First-principles data

disordered RuO2 layer on Ru(0001), with 3.8 OH per nm² (a model of ruthenium's native oxide) versus amorphous Si3N4 with 4.3 NH2 and 4.3 NH per nm², initial uptake of tris(acetylacetonato)ruthenium with no inhibitor, precursor at 10 Pa by transition-state theory on optB88-vdW//r2SCAN+rVV10 (no better than guessing on published processes) (remark: r2SCAN+rVV10 missed its lab check on sticking probabilities; first steps on ideal surfaces, not a film's selectivity; one patch of a glass that a learned potential made; the limits are for a further step that takes 1 s or no time; the slab has a lower form; this approach missed its lab check on selectivity; uptake on oxidised Ru may be too low) => lower limit of log10 of the uptake rate on oxidised Ru over that on Si3N4 (150 °C) 9.2, upper limit of log10 of the uptake rate on oxidised Ru over that on Si3N4 (150 °C) 10.5